DFT results

Ru₁₂W (space group Im-3, no. 204) | HSE06 (remark: doubtful: it includes the strain energy of another functional's geometry) | formation energy: 0.28 eV/atom
MgHgSn2As4 (space group I-4), Bi substituting for Sn (site 1 of 2), 1 in 8 | PBEsol | calculated gap between filled and empty levels: 0.000 eV
Co₁₂Cu₃Pd (space group P-6m2, no. 187) | r2SCAN | volume: 11.2 Å³/atom
InAl3AsSb3 (space group Cm), (010) surface, 4.3 Å film | HSE06 | calculated smallest direct gap: 2.251 eV
AuPtTi₆ (space group Pm-3, no. 200) | r2SCAN+rVV10 | density of states within about 0.4 eV of the Fermi level: 1.092 states/eV per atom
BiBrMgS₂(100) surface (space group C2/m, no. 12), 12.6 Å thick film | rMS-RPBEl | electron affinity: 3.75 eV
ordered Hf₀.₅Ti₀.₅VN₂ (space group R3m, no. 160) | MACE-MPA-0 (machine-learned potential) | volume: 9.7 Å³/atom
CsLaSTe(11-20) surface (space group R3m, no. 160), 6.7 Å thick film | HSE06 | calculated smallest direct gap: 2.239 eV
VTiTaO6 (space group P42nm), neutral Ti-on-V antisite, 36-atom cell | r2SCAN | mean outward shift of the defect site's first shell of neighbours: -0.042 Å | largest shift of a host atom: 0.085 Å
FeMn₂Ni₂ (space group C2/m, no. 12) | r2SCAN (remark: doubtful: the cells may be in different spin or electronic states, so their differences needn't come from the stated change) | magnetic moment: 1.71 μB/atom
ordered Mg₀.₅Zn₁.₅SiO₄ (space group Imm2, no. 44), neutral V_O (next to 1 Mg, 2 Si and 1 Zn), 28-atom supercell | HSE06 | calculated widest gap near the Fermi level: 2.894 eV | calculated gap between filled and empty levels: 2.894 eV
Mo₃NbS₃Se₅ (space group Cm, no. 8) | r2SCAN | density of states within about 0.4 eV of the Fermi level: 0.317 states/eV per atom